First-principles data

Task: estimate the B2GP-PLYP-D3(BJ)//ωB97X-D3(BJ) result for the gas-phase dissociation SiEt(NMe2) → Si(NMe2) + C2H5 (remark: not checked against measurements).
Answer: BDE at 0 K 2.79 eV

Task: estimate the ωB97M-V//ωB97X-D3(BJ) result for the gas-phase dissociation GeCl4(NMe3) → GeCl3(NMe3) + Cl (remark: not checked against measurements).
Answer: BDE at 0 K 3.26 eV

Task: estimate the ωB97M-V//ωB97X-D3(BJ) result for the reaction GaCl(OH2)(g) → Ga(OH2)(g) + Cl(g) (remark: not checked against measurements).
Answer: BDE at 0 K 4.87 eV

Q: What does ωB97M-V//ωB97X-D3(BJ) give for the removal of OH from gaseous Si(OH)4 to leave Si(OH)3 (remark: not checked against measurements)?
A: The BDE at 0 K is 5.91 eV.

Q: What does ωB97M-V//ωB97X-D3(BJ) give for the gas-phase dissociation ZnMe2(NMe3) → ZnMe2 + NMe3 (remark: not checked against measurements)?
A: The BDE at 0 K is 0.40 eV.

Task: estimate the PBE0-D3(BJ)//ωB97X-D3(BJ) result for the removal of CO from gaseous FeCl2(CO)2 to leave FeCl2(CO) (remark: not checked against measurements).
Answer: BDE at 0 K 0.60 eV

Q: What does r2SCAN-D4//ωB97X-D3(BJ) give for the gas-phase dissociation AlH2 → AlH + H (remark: not checked against measurements)?
A: The BDE at 0 K is 2.31 eV.

Task: estimate the CCSD(T)//ωB97X-D3(BJ) result for the gas-phase dissociation GeH2Et → GeHEt + H (remark: not checked against measurements).
Answer: BDE at 0 K 2.39 eV

Q: What does PBE0-D3(BJ)//ωB97X-D3(BJ) give for the gas-phase dissociation GaMe2(NEtMe) → GaMe2 + NEtMe (remark: not checked against measurements)?
A: The BDE at 0 K is 3.23 eV.

Q: What does B2GP-PLYP-D3(BJ)//ωB97X-D3(BJ) give for the reaction SOF3(g) → SOF2(g) + F(g) (remark: not checked against measurements)?
A: The BDE at 0 K is 0.87 eV.

Q: What does PBE0-D3(BJ)//ωB97X-D3(BJ) give for the dissociation of gaseous CdF into Cd and F atoms (remark: not checked against measurements)?
A: The BDE at 0 K is 2.51 eV.

Task: estimate the PBE0-D3(BJ)//ωB97X-D3(BJ) result for the gas-phase dissociation IrO2H → Ir(O)H + O (remark: not checked against measurements).
Answer: BDE at 0 K 5.69 eV

Q: What does B2GP-PLYP-D3(BJ)//ωB97X-D3(BJ) give for the gas-phase dissociation Rh(dmae) → Rh + dmae (dmae: 2-dimethylaminoethoxo) (remark: not checked against measurements; a ground state's spin is unsure; an atom's spin-orbit lowering may be too small)?
A: The BDE at 0 K is 3.35 eV.

Q: What does ωB97M-V//ωB97X-D3(BJ) give for the gas-phase dissociation SiH2FCl → SiH2Cl + F (remark: not checked against measurements)?
A: The BDE at 0 K is 6.61 eV.

Q: What does ωB97M-V//ωB97X-D3(BJ) give for the reaction COBr2(g) → CBr2(g) + O(g) (remark: not checked against measurements)?
A: The BDE at 0 K is 7.31 eV.

Q: What does r2SCAN-D4//ωB97X-D3(BJ) give for the gas-phase dissociation SiF4(py) → SiF3(py) + F (py: pyridine) (remark: not checked against measurements)?
A: The BDE at 0 K is 5.58 eV.